Calculated properties

DFT-r2SCAN gives dissolved Pt in TaN in P-6m2, #187 (chemical potentials bounded by the elemental phases or spontaneous vacancy formation, competing compounds not considered) (remark: this method missed its lab check; this route is in doubt) an equilibrium activation energy Q for diffusion via N vacancies in the Ta-rich limit, measured from its lowest-energy site of 8.55 eV and an equilibrium activation energy Q for diffusion via N vacancies in the N-rich limit, measured from its lowest-energy site of 16.51 eV.